Computed values

Q: What does HISS give for a V_O filled by one H in amorphous In-Mg-O, In:Mg = 5:1 (remark: a learned potential made the glass; not checked against measurements; only 6 of 12 sites gave a value; leaves out levels buried in the valence band; some of its traps are shallow in r2SCAN, and may ionise in a larger cell)?
A: The standard deviation over sites of the filled Kohn-Sham defect level (charge -1) is 0.46 eV.

Task: estimate the hybrid DFT (HSE06) result for H interstitial in amorphous In-Nb-O (In:Nb = 5:1) (remark: a learned potential made the glass; not checked against measurements; leaves out levels buried in the valence band; some of its traps are shallow in r2SCAN, and may ionise in a larger cell).
Answer: standard deviation over sites of the filled Kohn-Sham defect level (charge -1, as a hydroxyl beside two trapped electrons) 0.30 eV